Computed values

According to r2SCAN shifted to the HSE06 gap, Ru2SbAs3 (space group Pm) has a refractive index approximately perpendicular to (001) at a wavelength of 589 nm of 4.56, a RI at 589 nm (along b) of 4.44 and a n(589 nm) at 7° from the a axis of 5.18.
At the r2SCAN+rVV10 shifted to the HSE06 gap level, Na3TbTm2Te6 (space group C2/m) shows a refractive index at 589 nm normal to the ab plane of 2.71, a RI at 589 nm (along b) of 3.01 and a refractive index for 589 nm light polarised parallel to the a-axis of 3.01.
At the r2SCAN+rVV10 shifted to the HSE06 gap level, rhombohedral Ba₂PI (space group R3̄m, no. 166) shows a refractive index at 589 nm (E ⊥ c) of 2.72 and a real part of the refractive index for E ∥ c at 589 nm of 2.67.
According to r2SCAN shifted to the HSE06 gap, Gd3ReO8 (space group P21/c) has a real part of the refractive index for E ∥ c at 589 nm of 2.47, an index of refraction for 589 nm light polarized perpendicular to the bc-plane of 2.50 and a RI at 589 nm (along b) of 2.52.
At the r2SCAN shifted to the HSE06 gap level, AgPtF5 (space group C2/c) shows a RI at 589 nm (7° from the c axis) of 1.77, a refractive index (589 nm, nearly ⊥ bc plane) of 1.86 and a RI at 589 nm (along b) of 2.11.
According to r2SCAN shifted to the HSE06 gap, monoclinic Cs₂LaPu₃O₁₂ (space group C2/m, no. 12) has a n(589 nm) at 28° from the a axis of 2.13, a RI at 589 nm (along b) of 2.16 and a RI at 589 nm (62° from the c axis) of 2.26.
According to r2SCAN shifted to the HSE06 gap, monoclinic FePTe (space group P2₁/c, no. 14) has a RI at 589 nm (13° from the c axis) of 5.06, a n(589 nm) at 36° from the a axis of 5.11 and a RI at 589 nm (along b) of 5.58.
At the r2SCAN+rVV10 shifted to the HSE06 gap level, monoclinic RbGeCl₃ (space group P2₁/m, no. 11) shows a real part of the refractive index for E ∥ c at 589 nm of 1.80, a RI at 589 nm (along b) of 1.86 and an index of refraction for 589 nm light polarized perpendicular to the bc-plane of 1.89.
At the r2SCAN+U shifted to the HSE06 gap level, triclinic Cr₂Ti₆O₁₅ (space group P1̄, no. 2) shows a refractive index n at 21° from [010] (λ = 589 nm) of 2.41, a RI at 589 nm (52° from the c axis) of 2.47 and a RI at 589 nm (39° from the c axis) of 2.57.
At the r2SCAN+U shifted to the HSE06 gap level, triclinic V₄O₅F₇ (space group P1, no. 1) shows a n(589 nm) at 35° from the a axis of 2.00, a refractive index n at 35° from [010] (λ = 589 nm) of 2.16 and a RI at 589 nm (32° from the c axis) of 2.42.
At the r2SCAN+rVV10 shifted to the HSE06 gap level, monoclinic K₂SiS₄ (space group C2/m, no. 12) shows a RI at 589 nm (along b) of 1.94, a RI at 589 nm (11° from the c axis) of 1.97 and a n(589 nm) at 22° from the a axis of 2.28.
According to r2SCAN shifted to the HSE06 gap, monoclinic Rb₄Pb₉ (space group P2₁/m, no. 11) has a RI at 589 nm (28° from the c axis) of 3.88, a RI at 589 nm (along b) of 4.49 and a n(589 nm) at 15° from the a axis of 4.50.
According to r2SCAN shifted to the HSE06 gap, monoclinic ZnNbF₆ (space group C2/m, no. 12) has a n(589 nm) at 47° from the a axis of 1.54, a RI at 589 nm (13° from the c axis) of 1.55 and a RI at 589 nm (along b) of 1.55.
According to r2SCAN+U shifted to the HSE06 gap, BaYFe2O5 (space group Pmma) has a refractive index for 589 nm light polarised parallel to the a-axis of 2.33, a RI at 589 nm (along b) of 2.28 and a real part of the refractive index for E ∥ c at 589 nm of 2.23.
According to r2SCAN+rVV10 shifted to the HSE06 gap, Tl2MnZr2Te6 (space group C2/m) has a n(589 nm) at 40° from the a axis of 3.55, a RI at 589 nm (24° from the c axis) of 3.71 and a refractive index n at 7° from [010] (λ = 589 nm) of 3.95.
According to r2SCAN+U shifted to the HSE06 gap, monoclinic Y₂CoGeO₆ (space group P2₁/c, no. 14) has a refractive index approximately perpendicular to (001) at a wavelength of 589 nm of 2.00, a n(589 nm) at 8° from the a axis of 2.03 and a refractive index n at 6° from [010] (λ = 589 nm) of 2.03.